Computed values

r2SCAN-D4//ωB97X-D3(BJ) run on gaseous ZnEt(NHtBu), name: (tert-butylamido)(ethyl)zinc (remark: not checked against measurements; the ion is at best metastable) finished: EA_ad = -0.20 eV, VDE (anion) = 0.53 eV
r²SCAN run on monoclinic zirconium dioxide [P2_1/c], Ga interstitial defect (Ga(i)), at the energy minimum of the migration path (remark: a rival form or path lies close; not checked against measurements) finished: P_min (q = +3, E_F at VBM), lowest principal value of the elastic dipole tensor P_ij (P > 0 for expansion) = -0.9 eV, middle principal elastic dipole moment at charge +3, Fermi level at VBM (sign convention: positive expands the crystal) = 11.1 eV, highest principal component of the elastic dipole tensor, P_max (charge state +3, Fermi level at the valence band maximum, positive for expansion of the host) = 20.3 eV